DFT results

PtSnS in No. 198 | HSE | volume 19 Å³ per atom